Simulation summary

RPBE on r2SCAN geometries gives one impact of a neutral 25 eV Ar atom on initially bare monoclinic HfO2(-111), after adding 10.7 HCl per nm² (incident along the normal, on a line that passes 1.65 Å from Cl 1.4 Å below the top and 0.67 Å from H 4.0 Å below the top, slab at 0 K) (remark: not checked against measurements; a longer run might end differently; one trajectory, not a mean) a reaction energy for initial slab + free projectile → relaxed slab + outgoing species at rest of 1.73 eV.